DFT results

We ran PBEsol on the band of the symmetric C-H stretch of CH3 bonded to Si (3 modes per cell) at the reacting site before the step O-SiMe3* + MgCp2 → O-Mg(C5H5)* + Si(C5H5)Me3 (earlier: SiMe3(NMe2) binds at O-H and loses NMe2 as HNMe2) on α-cristobalite SiO2(101) with 4.9 single silanols per nm² (1.6 nm² cell) (remark: such values missed their lab check in r2SCAN+rVV10) and found that its intensity-weighted band center in the harmonic approximation is 2945 cm⁻¹.